First-principles data

Task: estimate the r2SCAN result for near-interfacial V_N (H added) in Si₃N₄/Si(001) (depth in a-Si₃N₄ = 2.1 Å, relative to interface 1) (remark: one site in one model; includes a wider rearrangement of the stack; the defect moves or rebonds away from this site; not checked against measurements).
Answer: H binding energy (positive if bound) relative to interstitial H 4.3 Å into amorphous Si₃N₄, Fermi level at mid-gap of Si 2.84 eV and binding energy of H relative to an interstitial H 4.3 Å into the amorphous Si₃N₄, EF at the conduction-band minimum of Si (positive = bound) 3.22 eV